DFT results

## dissociation of adsorbed CH3C into adsorbed CH2C and H on Ru(10-11)
rev-vdW-DF2 results
remark: this method missed its lab check
activation barrier from the adsorbed reactant: 0.61 eV

## the reaction CCCHCHCC* → CCHCHCC* + C* on Mo(110)
r2SCAN+rVV10//rev-vdW-DF2 results
remark: the same calculation in rev-vdW-DF2 missed its lab check
activation barrier from the adsorbed reactant: 1.08 eV

## CHCCH* fragmentation step giving CHC* + CH* on an Rh(111) slab
optB88-vdW//rev-vdW-DF2 results
remark: the same calculation in rev-vdW-DF2 missed its lab check
activation barrier from the adsorbed reactant: 1.35 eV

## the reaction Ti(CH3CH(CH3)O)4* → Ti(CH3CH(CH3)O)3* + CH3CH(CH3)O* on Si-terminated C49-TiSi2(021) (axes a < c < b)
optB88-vdW//rev-vdW-DF2 results
remark: the same calculation in rev-vdW-DF2 missed its lab check
activation barrier from the adsorbed reactant: 0.31 eV
energy of the transition state relative to the gas-phase reactant: -1.71 eV